Computed values

SrAuZn2Sn(100) slab in I4mm, no. 107, 4.4 Å thick layer
functional: r2SCAN+SOC
density of states within about 0.2 eV of the Fermi level: 0.324 states/eV per atom

Ni3AgSn2Bi(010) slab in Cm, no. 8, 8.3 Å thick layer
functional: HSE06
density of states within about 0.2 eV of the Fermi level: 0.431 states/eV per atom

PdPb2 in I4/mcm, no. 140
functional: HISS
density of states within about 0.2 eV of the Fermi level: 0.416 states/eV per atom

Ta5Mo3(010) slab in C2/m, no. 12, 4.8 Å thick layer
functional: PBEsol
density of states within about 0.2 eV of the Fermi level: 0.854 states/eV per atom

MgLaNi2P2(11-20) slab in P-3m1, no. 164, 5.9 Å thick layer
functional: PBEsol
density of states within about 0.2 eV of the Fermi level: 0.596 states/eV per atom

Ti6C5O(010) slab in C2/m, no. 12, 13.6 Å thick layer
functional: HSE06
density of states within about 0.2 eV of the Fermi level: 0.273 states/eV per atom

MoPt3Cu2 in P4/mmm, no. 123
functional: r2SCAN+SOC
density of states within about 0.2 eV of the Fermi level: 0.602 states/eV per atom

RhCo4 in R-3m, no. 166
functional: PBEsol
density of states within about 0.2 eV of the Fermi level: 1.265 states/eV per atom
spin polarisation near the Fermi level: -39.96 %
largest spin moment on one atom: 1.778 μB

Nb2In5, (100)-oriented slab, roughly 10 Å in thickness, outermost In sites occupied by Ga
functional: LDA
density of states within about 0.2 eV of the Fermi level: 0.803 states/eV per atom

Ta3W2Ru(110) slab in P4/mmm, no. 123, 6.8 Å thick layer
functional: r2SCAN+SOC
density of states within about 0.2 eV of the Fermi level: 0.905 states/eV per atom

Mg2ZrTi(110) slab in P4mm, no. 99, 4.2 Å thick layer
functional: HSE06
density of states within about 0.2 eV of the Fermi level: 0.849 states/eV per atom

YScRuAg(110) slab in P4mm, no. 99, 7.0 Å thick layer
functional: r²SCAN
density of states within about 0.2 eV of the Fermi level: 0.708 states/eV per atom